Calculated properties

Formula & Space group & System & Theory & Remark & Result & experiment \\
\hline
Na2SeO4 & Cmcm & - & HSE06@PBE & - & calculated lowest direct bandgap 5.655 eV & - \\
SrMoS$_{4}$ & I4$_{1}$/amd & (001) biaxial strain, ε$_{∥}$ = +4.5%, ε$_{⊥}$ = 0 & HSE & - & effective mass of electrons 0.68 m_0 & - \\
In$_{4}$BiTe$_{3}$ & I4/mmm & - & GGA-PBEsol & - & softest optical mode frequency at q = 0 (negative if unstable) 24.12 1/cm & - \\
CdHgZn2S4 & I-42m & +2% uniaxial strain along [001] & HSE & - & calculated lowest direct bandgap 1.987 eV; elastic strain energy 1.168 meV per atom; uniaxial stress (+ tensile, − compressive) 0.884 GPa & - \\
ZnAu2GeS4 & Pmn2_1 & - & DFT-LDA & doubtful: it includes the strain energy of another functional's geometry & formation enthalpy -0.27 eV/atom & - \\
TiPt$_{2}$Al & Fm$\bar{3}$m & - & r2SCAN+SOC & - & electronic density of states near the Fermi level (within about 0.2 eV) 0.748 states/eV per atom; mean carrier speed at the Fermi energy 4.107 10⁵ m/s & - \\
Ga$_{2}$BNP$_{2}$ & Cm & - & GGA-PBEsol & doubtful: the gap is so narrow that the bands may be inverted & effective mass of electrons 0.34 m_0 & - \\
Ta2B & I4/mcm & +3% uniaxial strain along [100] & r²SCAN & - & cell length c 4.828 Å; ρ$_{calc}$ 14.89 g/cm³; average distance from each atom to its closest neighbor 2.460 Å; shortest Ta–neighbor distance in the first coordination shell 2.483 Å; longest Ta bond length in the first coordination shell 3.135 Å; average transverse strain -0.593 % & unstrained Ta2B (C16, I4/mcm): density 15.18 g/cm³ (X-ray density); unstrained Ta2B (CuAl2 type, I4/mcm): a = 5.778, c = 4.864 Å (X-ray diffraction) \\